At the PBEsol level, TiNb3Li4 (Im-3m) shows a lowest optical phonon at the zone centre (negative if imaginary) of 60.40 cm⁻¹.
At the PET-MAD-S 1.6 (machine-learned potential) level, NaScW₂O₈ (I4̄, tetragonal) shows a lowest optical phonon at the zone centre (negative if imaginary) of 87.70 cm⁻¹.
According to PBE, Mn₂AlO₄ (Imma, orthorhombic) has a lowest optical phonon at the zone centre (negative if imaginary) of 97.47 cm⁻¹.
According to r2SCAN+rVV10, As (Cmce, orthorhombic) (at a pressure of 1 GPa) (remark: doubtful: it relaxed to a cell whose proportions differ from the given one's by over 8%) has a lowest optical phonon at the zone centre (negative if imaginary) of 46.40 cm⁻¹.
At the LDA level, MgCdF₄ (Cmmm, orthorhombic) ((010) in-plane biaxial strain of -3%) shows a lowest optical phonon at the zone centre (negative if imaginary) of -92.64 cm⁻¹.
According to PBE, gamma-Si3N4 (Fd-3m) has a lowest optical phonon at the zone centre (negative if imaginary) of 304.6 cm⁻¹, a mean electronic relative permittivity of 5.292, a long-wavelength refractive index (mean over directions) of 2.300 and a birefringence (extraordinary less ordinary index) of 0.000. Measurements on Si3N4 (amorphous) find an electronic permittivity of 3.8 and a refractive index of 2.06 (at 436 nm).
According to PBE, Ca4BiNbS8 (C2/m) has a lowest optical phonon at the zone centre (negative if imaginary) of -212.5 cm⁻¹.
At the LDA level, KNbO₃ (P4mm, tetragonal) ((001) in-plane biaxial strain of +2.25%, no out-of-plane cell relaxation) shows a lowest optical phonon at the zone centre (negative if imaginary) of -230.8 cm⁻¹, a mean electronic relative permittivity of 6.202, a long-wavelength refractive index (mean over directions) of 2.490 and a birefringence (extraordinary less ordinary index) of -0.144. As measured, unstrained KNbO3 (Amm2) has an electronic permittivity of 4.69, a refractive index of 2.33 (at 633 nm) and a size of the birefringence of 0.1478 (single crystal).
According to r²SCAN, LaAu (Cmcm, orthorhombic) (at a pressure of 2 GPa) has a lowest optical phonon at the zone centre (negative if imaginary) of 61.31 cm⁻¹.
At the SevenNet-0 (machine-learned potential) level, LaRuSi (P4/nmm, tetragonal) shows a lowest optical phonon at the zone centre (negative if imaginary) of 60.61 cm⁻¹.
At the PET-OMat-S (machine-learned potential) level, PbGe₃ (P6̄m2, hexagonal) shows a lowest optical phonon at the zone centre (negative if imaginary) of 29.41 cm⁻¹.
At the r2SCAN+D3(BJ)-ATM level, AlNbO4 (Pbcn) (+2.4% biaxial strain in the (001) plane) shows a lowest optical phonon at the zone centre (negative if imaginary) of 85.82 cm⁻¹, a mean electronic relative permittivity of 5.030 and a long-wavelength refractive index (mean over directions) of 2.243.